Relaxed structures from a DFT study of the reaction CH3OH* → CH3* + OH* on Ir(111) precovered with 3.9 CO per nm²

They can include metastable forms and reference structures, such as a clean host or a free molecule. Learned potentials proposed many of the starting structures, and made any amorphous part.

A slab (C4Ir96O4), relaxed in rev-vdW-DF2 with the first 64 atoms held:
104
Lattice="10.9144 0 0 -5.4572 9.4522 0 0 0 27.5" pbc="T T F"
Ir 1.364 0.788 6
Ir 4.093 0.788 6
Ir 6.822 0.788 6
Ir 9.55 0.788 6
Ir 0 3.151 6
Ir 2.729 3.151 6
Ir 5.457 3.151 6
Ir 8.186 3.151 6
Ir -1.364 5.514 6
Ir 1.364 5.514 6
Ir 4.093 5.514 6
Ir 6.822 5.514 6
Ir -2.729 7.877 6
Ir 0 7.877 6
Ir 2.729 7.877 6
Ir 5.457 7.877 6
Ir 0 0 8.228
Ir 2.729 0 8.228
Ir 5.457 0 8.228
Ir 8.186 0 8.228
Ir -1.364 2.363 8.228
Ir 1.364 2.363 8.228
Ir 4.093 2.363 8.228
Ir 6.822 2.363 8.228
Ir -2.729 4.726 8.228
Ir 0 4.726 8.228
Ir 2.729 4.726 8.228
Ir 5.457 4.726 8.228
Ir -4.093 7.089 8.228
Ir -1.364 7.089 8.228
Ir 1.364 7.089 8.228
Ir 4.093 7.089 8.228
Ir 0 1.575 10.456
Ir 2.729 1.575 10.456
Ir 5.457 1.575 10.456
Ir 8.186 1.575 10.456
Ir -1.364 3.938 10.456
Ir 1.364 3.938 10.456
Ir 4.093 3.938 10.456
Ir 6.822 3.938 10.456
Ir -2.729 6.301 10.456
Ir 0 6.301 10.456
Ir 2.729 6.301 10.456
Ir 5.457 6.301 10.456
Ir -4.093 8.665 10.456
Ir -1.364 8.665 10.456
Ir 1.364 8.665 10.456
Ir 4.093 8.665 10.456
Ir 1.364 0.788 12.684
Ir 4.093 0.788 12.684
Ir 6.822 0.788 12.684
Ir 9.55 0.788 12.684
Ir 0 3.151 12.684
Ir 2.729 3.151 12.684
Ir 5.457 3.151 12.684
Ir 8.186 3.151 12.684
Ir -1.364 5.514 12.684
Ir 1.364 5.514 12.684
Ir 4.093 5.514 12.684
Ir 6.822 5.514 12.684
Ir -2.729 7.877 12.684
Ir 0 7.877 12.684
Ir 2.729 7.877 12.684
Ir 5.457 7.877 12.684
Ir 8.181 0.001 14.933
Ir 6.838 2.348 14.908
Ir 1.364 2.379 14.905
Ir 4.107 2.365 14.899
Ir 9.55 2.353 14.902
Ir 0.015 4.717 14.907
Ir 2.723 4.723 14.907
Ir 5.457 4.736 14.909
Ir 8.187 4.719 14.887
Ir -1.357 7.086 14.894
Ir 1.379 7.094 14.904
Ir 4.097 7.082 14.909
Ir 6.807 7.075 14.906
Ir -2.727 9.449 14.895
Ir 0.029 9.446 14.906
Ir 5.451 9.451 14.893
Ir 0.028 1.552 17.06
Ir 2.752 1.551 17.069
Ir 5.44 1.585 17.071
Ir 4.111 3.916 17.063
Ir 6.836 3.938 17.062
Ir -1.37 3.956 17.063
Ir -2.7 6.296 17.067
Ir -0.015 6.297 17.059
Ir 2.74 6.289 17.06
Ir -4.074 8.674 17.065
Ir -1.381 8.659 17.063
Ir 4.134 8.66 17.07
Ir 8.212 1.595 17.293
Ir 1.373 3.929 17.302
Ir 5.475 6.298 17.312
Ir 1.352 8.64 17.291
C 8.312 1.734 19.132
C 1.377 3.931 19.147
C 1.286 8.476 19.13
C 5.467 6.287 19.156
O 8.38 1.824 20.282
O 1.378 3.933 20.303
O 5.464 6.28 20.311
O 1.245 8.368 20.28
